{"compound": "antiperovskite Ti₃InC", "space_group": "#221", "method": "DFT (PBE)", "density of states within about 0.2 eV of the Fermi energy [states/eV per atom]": 0.671}